TiNb3Al12 in No. 229
functional: DFT-HSE06
remark: doubtful: it includes the strain energy of another functional's geometry
alloy formation enthalpy from the Pm-3m parent compounds TiAl3 and NbAl3: -1.225 meV atom⁻¹

MgScAu2 in No. 225, neutral point defect Vac(Mg), relative to the pure elements, supercell of 64 atoms
functional: DFT-r2SCAN
remark: doubtful
energy of formation: 1.92 eV

BaSrCu2O8 in P1
functional: DFT-PBEsol
remark: doubtful: it relaxed to a cell whose proportions differ from the given one's by over 8%
V/N: 13.6 Å³ per atom

CaPd4Ga2Al in R-3m
functional: r²SCAN+D3(BJ)
theoretical bandgap energy: 0.00 eV

TaNb2W4Mo in No. 47, neutral point defect W(Mo), 32-site supercell
functional: r²SCAN+SOC
near-Fermi-level density of states (DOS, window half-width ≈ 0.4 eV): 0.506 states/eV per atom

TaCoSi in No. 62, neutral point defect Co(Ta), 24-site supercell
functional: DFT-r2SCAN
average outward breathing displacement of the defect's nearest neighbours: -0.035 angstrom
maximum atomic displacement in the host lattice: 0.092 angstrom

CaPd6As4 in No. 187, neutral point defect Vac(Pd) (11-fold site), relative to the pure elements, supercell of 33 atoms
functional: TM
remark: doubtful: it includes the strain energy of another functional's geometry
energy of formation: 1.27 eV

Sc2Zn2O5 in No. 160
functional: vdW-DF3-opt1
theoretical largest eigenvalue gap in the neighborhood of the Fermi level: 2.511 eV
theoretical highest occupied to lowest unoccupied eigenvalue gap: 2.511 eV